HSE predicts that Y on Hf's site in HfZrO4 (space group P-1) (an ordered alloy, with the pure elements as reservoirs) (remark: a hybrid suits this metal reservoir poorly; not checked against measurements) has a defect formation enthalpy with the Fermi energy at midgap of 0.92 eV, a stable charge state q at midgap EF of -1 e, a defect formation energy at the valence band maximum (q = +1) of 1.92 eV and a defect formation energy at the valence band maximum (q = -1) of 3.64 eV.
scalar-relativistic r²SCAN predicts that the Tc–Cs pair (neutral atoms, isolated) (most stable electronic state found within the spin-unrestricted approach) (remark: spin-contaminated, so the true ground state's may differ) has a net unpaired electron count at an internuclear distance of 0.5 Å of 0.00, a net unpaired electron count at an internuclear distance of 1.8 Å of 0.00, a net unpaired electron count at an internuclear distance of 2 Å of 0.00 and a net unpaired electron count at an internuclear distance of 2.2 Å of 2.